DFT results

NaPt2BeAs (No. 139) by r²SCAN+rVV10 → theoretical band gap 0.00 eV
Sm5CuPb3 (No. 193) by DFT (r2SCAN) (remark: 4f moments left out; the magnetic order is undecided) → largest atomic moment 0.25 μB, magnetisation 0.07 T, size of the spin polarisation at Fermi level 4 %, lead of parallel spins over the best other order 0.0 meV per magnetic atom
Ba5PdPb2 (No. 69) by DFT (r2SCAN) → energy of formation -0.63 eV/atom
Rb3Mn2Pd2F12 (Cmmm) by r²SCAN+U → theoretical band gap 0.00 eV
CrAlSi (No. 123) by DFT (r2SCAN) → density 4.63 g/cm³, energy above competing phases 48 meV/atom, cohesive energy 4.11 eV/atom, states at Fermi level 0.26 per eV per atom
Mn2OCl2 (No. 164) by DFT (r2SCAN) → spin polarisation of a current along its best direction 0.0 %, largest altermagnetic splitting 0.00 eV, mean altermagnetic splitting 0.000 eV
InBr3 (No. 194) by HSE06+D3 → theoretical band gap 2.84 eV
Li3B2O4F (No. 38) by DFT (r2SCAN) → volume 9.1 Å³/atom